Computed values

Within PBEsol, Fe(W) in TaW in Cmmm (12.5% Fe substitution) is found to have a unit-cell edge length a of 3.188 Å, a unit-cell edge length b of 4.550 Å, a cell parameter along the c axis of 4.473 Å, an average nearest-neighbor distance at the 8-coordinate dopant site of 2.744 Å and a ΔV/V (per-atom volumes) of -1.827 %.

Within PBE, HgAl2S4 in P-42m is found to have a unit-cell edge length a of 5.250 Å and a cell parameter along the c axis of 5.902 Å.